Calculated properties

harmonic transition-state theory on r2SCAN+rVV10//rev-vdW-DF2 predicts that the reaction Ir(C2H4)2(acac)* + H* → Ir(C2H4)2* + Hacac* on Ir(111) (Hacac: acetylacetone (enol), acac: acetylacetonate) (remark: the same calculation in rev-vdW-DF2 missed its lab check on barriers; only an estimate, as no saddle converged) has a log10 k_fwd (s⁻¹ per site, unit coverages) at 200 °C of 8.8, a log10 k_fwd (s⁻¹ per site, unit coverages) at 300 °C of 9.7, a log10 k_fwd (s⁻¹ per site, unit coverages) at 400 °C of 10.4 and a common logarithm of the rate constant of the back reaction in s⁻¹ per site, at 300 °C and unit coverages of 5.0.
harmonic transition-state theory on RPBE//rev-vdW-DF2 predicts that the decomposition of surface-bound CHCHCHCHCHCHCHCH to surface-bound CHCHCHCHCHCHCCH and hydrogen adatom on Cu(111) has a log10 k_fwd (s⁻¹) at 200 °C of -1.8, a log10 k_fwd (s⁻¹) at 300 °C of 0.9, a log10 k_fwd (s⁻¹) at 400 °C of 2.8 and a common logarithm of the rate constant of the back reaction in s⁻¹ per site, at 300 °C and unit coverages of 3.9.
harmonic transition-state theory on r2SCAN+rVV10//rev-vdW-DF2 predicts that the conversion of adsorbed Al(CH3)2 and adsorbed TiBr4 into adsorbed Al(CH3)2Br and adsorbed TiBr3 on Al-terminated Al3Ti(110) (remark: the same calculation in rev-vdW-DF2 missed its lab check on barriers; may include the slab's own magnetism; the program warned about an electronic state; further bonds break past the saddle) has a log10 k_fwd (s⁻¹ per site, unit coverages) at 200 °C of 8.8, a log10 k_fwd (s⁻¹ per site, unit coverages) at 300 °C of 9.4 and a log10 k_fwd (s⁻¹ per site, unit coverages) at 400 °C of 9.8.
harmonic transition-state theory on rev-vdW-DF2 predicts that the reaction SiClCH3* → CH3* + SiCl* on Mo(110) (remark: this method missed its lab check on barriers) has a log10 k_fwd (s⁻¹) at 200 °C of 9.5, a log10 k_fwd (s⁻¹) at 300 °C of 10.0, a log10 k_fwd (s⁻¹) at 400 °C of 10.4 and a common logarithm of the rate constant of the back reaction in s⁻¹ per site, at 300 °C and unit coverages of 2.6.
harmonic transition-state theory on optB88-vdW//rev-vdW-DF2 gives CCHO* + O* → CCO* + OH* on Ru(10-11) (remark: the same calculation in rev-vdW-DF2 missed its lab check on barriers) a log10 k_fwd (s⁻¹ per site, unit coverages) at 200 °C of -1.6, a log10 k_fwd (s⁻¹ per site, unit coverages) at 300 °C of 1.2, a log10 k_fwd (s⁻¹ per site, unit coverages) at 400 °C of 3.2 and a common logarithm of the rate constant of the back reaction in s⁻¹ per site, at 300 °C and unit coverages of 1.6.
harmonic transition-state theory on rev-vdW-DF2 predicts that the reaction Al(N(CH3)2)(CH3O)* → Al(N(CH3)2)* + CH3O* on Al-terminated Al3Ta(110) (remark: this method missed its lab check on barriers) has a log10 k_fwd (s⁻¹) at 200 °C of 6.4, a log10 k_fwd (s⁻¹) at 300 °C of 7.4, a log10 k_fwd (s⁻¹) at 400 °C of 8.1 and a common logarithm of the rate constant of the back reaction in s⁻¹ per site, at 300 °C and unit coverages of 12.1.
harmonic transition-state theory on RPBE//rev-vdW-DF2 gives the elementary step CH2* → CH* + H* on the Si-terminated (111) surface of CoSi2 at a preadsorbed Si coverage of 16.1 nm⁻² (simulation cell of 1.12 nm² in the surface plane) a log10 k_fwd (s⁻¹) at 200 °C of -3.9, a log10 k_fwd (s⁻¹) at 300 °C of -0.9, a log10 k_fwd (s⁻¹) at 400 °C of 1.3 and a common logarithm of the rate constant of the back reaction in s⁻¹ per site, at 300 °C and unit coverages of 4.6.
harmonic transition-state theory on r2SCAN+rVV10//rev-vdW-DF2 gives the reaction Al(dmap)Cl* → AlCl* + dmap* on Al/Ni-terminated NiAl(110) (dmap: 1-dimethylamino-2-propoxide) (remark: the same calculation in rev-vdW-DF2 missed its lab check on barriers; DFT didn't follow the whole path) a log10 k_fwd (s⁻¹) at 200 °C of -1.2, a log10 k_fwd (s⁻¹) at 300 °C of 1.3, a log10 k_fwd (s⁻¹) at 400 °C of 3.1 and a common logarithm of the rate constant of the back reaction in s⁻¹ per site, at 300 °C and unit coverages of 9.9.
harmonic transition-state theory on rev-vdW-DF2 gives the reaction Rh(C2H5)(CO)2* + H* → Rh(CO)2* + C2H6* on Rh(111) (remark: this method missed its lab check on barriers) a log10 k_fwd (s⁻¹ per site, unit coverages) at 200 °C of 2.2, a log10 k_fwd (s⁻¹ per site, unit coverages) at 300 °C of 4.5, a log10 k_fwd (s⁻¹ per site, unit coverages) at 400 °C of 6.1 and a common logarithm of the rate constant of the back reaction in s⁻¹ per site, at 300 °C and unit coverages of 4.7.
harmonic transition-state theory on RPBE//rev-vdW-DF2 predicts that the elementary step CHCHCH* + * → CHCHC* + H* on C54-TiSi2(111) with Si termination has a log10 k_fwd (s⁻¹) at 200 °C of -2.0, a log10 k_fwd (s⁻¹) at 300 °C of 0.7, a log10 k_fwd (s⁻¹) at 400 °C of 2.6 and a common logarithm of the rate constant of the back reaction in s⁻¹ per site, at 300 °C and unit coverages of 4.4.
harmonic transition-state theory on rev-vdW-DF2 gives the reaction cyclo[CH2CH2CHCHCH]* → CpH* + H* on Mo/N-terminated β-Mo2N(001) (remark: this method missed its lab check on barriers) a log10 k_fwd (s⁻¹) at 200 °C of 10.3, a log10 k_fwd (s⁻¹) at 300 °C of 10.8, a log10 k_fwd (s⁻¹) at 400 °C of 11.2 and a common logarithm of the rate constant of the back reaction in s⁻¹ per site, at 300 °C and unit coverages of 6.2.
harmonic transition-state theory on RPBE//rev-vdW-DF2 gives the elementary step Sc(C2H5)I2* + H* → ScI2* + C2H6* on Al/Sc-terminated Al3Sc(111) (remark: the saddle is only one stage's, and another may be higher; DFT didn't follow the whole path) a log10 k_fwd (s⁻¹ per site, unit coverages) at 200 °C of 5.7, a log10 k_fwd (s⁻¹ per site, unit coverages) at 300 °C of 7.0, a log10 k_fwd (s⁻¹ per site, unit coverages) at 400 °C of 8.0 and a common logarithm of the rate constant of the back reaction in s⁻¹ per site, at 300 °C and unit coverages of 4.4.
harmonic transition-state theory on rev-vdW-DF2 gives the reaction AlH3(N(CH3)3)* → AlH2(N(CH3)3)* + H* on Al-terminated θ-CuAl2(001) precovered with 8.2 Cl per nm² (simulation cell of 1.46 nm² in the surface plane) (remark: this method missed its lab check on clean surfaces' barriers; the surface itself rearranges; the saddle has no imaginary mode on a rigid slab; the layer rearranges into a higher form than its reference, and a lower one may exist; may be too fast, as any rise to the separated fragments isn't counted) a log10 k_fwd (s⁻¹) at 200 °C of 7.0, a log10 k_fwd (s⁻¹) at 300 °C of 8.1 and a log10 k_fwd (s⁻¹) at 400 °C of 8.8.
harmonic transition-state theory on r2SCAN+rVV10//rev-vdW-DF2 predicts that CH3NC(CH3)NC(a) → CH3CNCH3(a) + CN(a), RhAl(110), Al/Rh termination (remark: the same calculation in rev-vdW-DF2 missed its lab check on barriers) has a log10 k_fwd (s⁻¹) at 200 °C of 5.8, a log10 k_fwd (s⁻¹) at 300 °C of 6.9 and a log10 k_fwd (s⁻¹) at 400 °C of 7.6.
harmonic transition-state theory on optB88-vdW//rev-vdW-DF2 predicts that the reaction Rh(CH3C(O)CHC(CH2)O)(acac)2* → Rh(acac)2* + CH3C(O)CHC(CH2)O* on Si-terminated MnP-type RhSi(011) (axes b < a < c) (acac: acetylacetonate) (remark: the same calculation in rev-vdW-DF2 missed its lab check on barriers; the barrier may be too low, as DFT didn't follow the whole path; the saddle is mainly another motion than the bond's breaking) has a log10 k_fwd (s⁻¹) at 200 °C of 0.4, a log10 k_fwd (s⁻¹) at 300 °C of 2.6, a log10 k_fwd (s⁻¹) at 400 °C of 4.1 and a common logarithm of the rate constant of the back reaction in s⁻¹ per site, at 300 °C and unit coverages of -11.1.
harmonic transition-state theory on r2SCAN+rVV10//rev-vdW-DF2 predicts that the reaction Ti(N(CH3)2)2(C2H5)Cl* → Ti(N(CH3)2)2(C2H4)Cl* + H* on Al-terminated γ-TiAl(110) (remark: the same calculation in rev-vdW-DF2 missed its lab check on barriers; the slab's lower magnetic state isn't used; further bonds break past the saddle) has a log10 k_fwd (s⁻¹) at 200 °C of 7.0, a log10 k_fwd (s⁻¹) at 300 °C of 7.9, a log10 k_fwd (s⁻¹) at 400 °C of 8.6 and a common logarithm of the rate constant of the back reaction in s⁻¹ per site, at 300 °C and unit coverages of 8.1.
harmonic transition-state theory on RPBE//rev-vdW-DF2 predicts that the reaction Ti(N(CH3)2)3Cp(NH)* → Ti(N(CH3)2)2Cp(NH)* + N(CH3)2* on N/Ti-terminated TiN(100) has a log10 k_fwd (s⁻¹) at 200 °C of 13.0, a log10 k_fwd (s⁻¹) at 300 °C of 13.1, a log10 k_fwd (s⁻¹) at 400 °C of 13.1 and a common logarithm of the rate constant of the back reaction in s⁻¹ per site, at 300 °C and unit coverages of -0.7.
harmonic transition-state theory on RPBE//rev-vdW-DF2 gives the splitting of SiH2CH2CHCH2* into CH2CHCH2* and SiH2* on the NiSi2(111) surface with silicon as the outermost layer (remark: no saddle, as the path falls straight to the products) a log10 k_fwd (s⁻¹) at 200 °C of 4.0, a log10 k_fwd (s⁻¹) at 300 °C of 5.7, a log10 k_fwd (s⁻¹) at 400 °C of 6.9 and a common logarithm of the rate constant of the back reaction in s⁻¹ per site, at 300 °C and unit coverages of 8.0.
harmonic transition-state theory on RPBE//rev-vdW-DF2 predicts that the reaction CHCHC(CHC)CHC* → CCHC(CHC)CHC* + H* on Co(0001) has a log10 k_fwd (s⁻¹) at 200 °C of 7.7, a log10 k_fwd (s⁻¹) at 300 °C of 8.7, a log10 k_fwd (s⁻¹) at 400 °C of 9.4 and a common logarithm of the rate constant of the back reaction in s⁻¹ per site, at 300 °C and unit coverages of 8.8.
harmonic transition-state theory on r2SCAN+rVV10//rev-vdW-DF2 predicts that CH3N(CH)CCH(a) → CH3NCCH(a) + CH(a), CoAl(110), Al/Co termination (remark: the same calculation in rev-vdW-DF2 missed its lab check on barriers; the slab's lower magnetic state isn't used) has a log10 k_fwd (s⁻¹) at 200 °C of 7.2, a log10 k_fwd (s⁻¹) at 300 °C of 8.2, a log10 k_fwd (s⁻¹) at 400 °C of 9.0 and a common logarithm of the rate constant of the back reaction in s⁻¹ per site, at 300 °C and unit coverages of 6.1.
harmonic transition-state theory on rev-vdW-DF2 predicts that the reaction AlF* + H* → Al* + HF* on Al/Ir-terminated IrAl(110) (remark: this method missed its lab check on barriers; no saddle was found on the path) has a log10 k_fwd (s⁻¹ per site, unit coverages) at 200 °C of -15.0, a log10 k_fwd (s⁻¹ per site, unit coverages) at 300 °C of -10.1 and a log10 k_fwd (s⁻¹ per site, unit coverages) at 400 °C of -6.6.
harmonic transition-state theory on optB88-vdW//rev-vdW-DF2 predicts that the surface reaction SiBrCl3(a) → SiCl3(a) + Br(a) on the Si termination of TiSi(210) (unit cell axes b < c < a) (remark: the same calculation in rev-vdW-DF2 missed its lab check on barriers) has a log10 k_fwd (s⁻¹) at 200 °C of 9.4, a log10 k_fwd (s⁻¹) at 300 °C of 9.9, a log10 k_fwd (s⁻¹) at 400 °C of 10.3, a common logarithm of the rate constant of the back reaction in s⁻¹ per site, at 300 °C and unit coverages of -5.7 and a log10 of the probability of reaction per surface impingement from the gas at 300 °C of -0.5.